## LiN8NdP4 (space group #62), at a temperature of 300 K
DFT-r2SCAN results
Λ_median of heat-carrying phonons: 92 nm
median group velocity of heat-carrying phonons: 3.9 km s⁻¹
median τ of heat-carrying phonons: 23 ps

## ZrSnS3 (space group Pnma), at 300 K
r2SCAN+rVV10 results
Λ_median of heat-carrying phonons: 14 nm
median group velocity of heat-carrying phonons: 1.8 km s⁻¹
median τ of heat-carrying phonons: 7.6 ps

## ISSm (space group #166), at a temperature of 600 K
r2SCAN+rVV10 results
Λ_median of heat-carrying phonons: 9.5 nm
median group velocity of heat-carrying phonons: 1.5 km s⁻¹
median τ of heat-carrying phonons: 5.7 ps

## O5SiVZn (space group #2), at a temperature of 600 K
r2SCAN+U results
Λ_median of heat-carrying phonons: 4.1 nm
median group velocity of heat-carrying phonons: 3.3 km s⁻¹
median τ of heat-carrying phonons: 1.6 ps

## α-calcium pentafluoroaluminate, at a temperature of 300 K
DFT-r2SCAN results
Λ_median of heat-carrying phonons: 7.0 nm
median group velocity of heat-carrying phonons: 3.7 km s⁻¹
median τ of heat-carrying phonons: 2.1 ps

## CsDyS2 (space group #194), at a temperature of 300 K
r2SCAN+rVV10 results
Λ_median of heat-carrying phonons: 27 nm
median group velocity of heat-carrying phonons: 2.0 km s⁻¹
median τ of heat-carrying phonons: 15 ps

## GePdSe3 (space group #12), at a temperature of 300 K
r2SCAN+rVV10 results
Λ_median of heat-carrying phonons: 37 nm
median group velocity of heat-carrying phonons: 2.0 km s⁻¹
median τ of heat-carrying phonons: 16 ps

## calcium selenite (space group #14), at a temperature of 300 K
DFT-r2SCAN results
Λ_median of heat-carrying phonons: 17 nm
median group velocity of heat-carrying phonons: 2.8 km s⁻¹
median τ of heat-carrying phonons: 5.5 ps

## BeCu2SnTe4 (space group #82), at a temperature of 300 K
r2SCAN+rVV10 results
Λ_median of heat-carrying phonons: 130 nm
median group velocity of heat-carrying phonons: 1.9 km s⁻¹
median τ of heat-carrying phonons: 59 ps

## F6PdZr (space group #148), at a temperature of 300 K
DFT-r2SCAN results
Λ_median of heat-carrying phonons: 12 nm
median group velocity of heat-carrying phonons: 2.4 km s⁻¹
median τ of heat-carrying phonons: 4.9 ps

## ilmenite-type manganese metastannate, at a temperature of 300 K
r2SCAN+U results
Λ_median of heat-carrying phonons: 58 nm
median group velocity of heat-carrying phonons: 3.1 km s⁻¹
median τ of heat-carrying phonons: 16 ps

## Zn2Al3CrO8 (space group R-3m), at 300 K
r2SCAN+U results
Λ_median of heat-carrying phonons: 130 nm
median group velocity of heat-carrying phonons: 4.4 km s⁻¹
median τ of heat-carrying phonons: 27 ps